{"formula": "Tl2AcInTe4", "sg": "I-42m", "xc": "r2SCAN+rVV10", "average volume per atom [Å3/atom]": 33.4}